Computed values

## ScZr2AlC (P4/mmm)
DFT (r2SCAN) results
interband ε_2 at 3 eV: 19
interband ε_2 at 5 eV: 7.2

## Au4In2SnSb (Fmmm)
DFT (r2SCAN) results
interband ε_2 at 3 eV: 5.8
interband ε_2 at 5 eV: 3.3

## Rh4PtZn5 (P4/mmm)
DFT (r2SCAN) results
interband ε_2 at 3 eV: 11
interband ε_2 at 5 eV: 5.0

## Ti2MoAl2 (C2/m)
DFT (r2SCAN) results
interband ε_2 at 3 eV: 20
interband ε_2 at 5 eV: 9.7

## Au5Al (Cmmm)
DFT (r2SCAN) results
interband ε_2 at 0.5 eV: 64
interband ε_2 at 0.75 eV: 56
interband ε_2 at 1 eV: 32
interband ε_2 at 1.25 eV: 13
interband ε_2 at 1.5 eV: 7.7
interband ε_2 at 2 eV: 8.2

## Pd2Au5Al (Pbam)
DFT (r2SCAN) results
interband ε_2 at 3 eV: 9.3
interband ε_2 at 5 eV: 5.2

## Ti3TaRu4 (I4/mmm)
DFT (r2SCAN) results
interband ε_2 at 0.5 eV: 39
interband ε_2 at 0.75 eV: 33
interband ε_2 at 1 eV: 22
interband ε_2 at 1.25 eV: 18
interband ε_2 at 1.5 eV: 19
interband ε_2 at 2 eV: 31

## Y4AgSe2S (P2/m)
DFT (r2SCAN) results
interband ε_2 at 0.5 eV: 36
interband ε_2 at 0.75 eV: 27
interband ε_2 at 1 eV: 27
interband ε_2 at 1.25 eV: 18
interband ε_2 at 1.5 eV: 13
interband ε_2 at 2 eV: 9.4